An O atom (bonded to 2 In and 1 Ga at 1.83 to 2.11 Å) in amorphous oxide with a metal composition of In:Ga:Zn = 1:2:1 (sample 1, generated by quenching, no defect introduced) was studied in r²SCAN (remark: such values missed their lab check; a learned potential made the glass), where its ¹⁷O quadrupole coupling constant (C_Q) equals 6.31 MHz and its electric field gradient asymmetry parameter equals 0.32. An O atom (bonded to 2 In and 2 Zn; 2.37 Å from the defect) at an O vacancy (charge +2; the missing O was bonded to 2 In and 1 Zn; nearest metals In at 2.2 Å, Zn at 2.4 Å, In at 2.4 Å, In at 3.1 Å and Zn at 3.2 Å) in amorphous oxide with a metal composition of In:Ga:Zn = 2:1:1 was studied in HSE06 on r2SCAN geometries (remark: such values missed their lab check; a learned potential made the glass), where its ¹⁷O quadrupole coupling constant (C_Q) equals 3.06 MHz. Within HSE06 on r2SCAN geometries, an O atom (bonded to 2 Ga and 1 Zn; 3.96 Å from the defect) at an O vacancy (charge +2; the missing O was bonded to 1 In and 2 Ga; nearest metals In at 2.2 Å, Ga at 2.7 Å, Ga at 2.8 Å, In at 3.3 Å and Ga at 3.5 Å) in amorphous oxide with a metal composition of In:Ga:Zn = 1:4:1 (remark: such values missed their lab check; a learned potential made the glass; the sign means little, as η is near 1) is found to have a ¹⁷O quadrupole coupling constant (C_Q) of -4.31 MHz. An O atom (bonded to 1 In and 3 Zn; 3.41 Å from the defect) at interstitial H (charge +1; as a hydroxyl; nearest metals Zn at 2.3 Å, Ga at 2.5 Å, Zn at 2.5 Å, In at 2.6 Å and Zn at 2.9 Å) in amorphous oxide with a metal composition of In:Ga:Zn = 1:1:4 was studied in r²SCAN (remark: such values missed their lab check; a learned potential made the glass; includes a lasting rearrangement of the glass), where its ¹⁷O quadrupole coupling constant (C_Q) equals -2.61 MHz and its electric field gradient asymmetry parameter equals 0.82.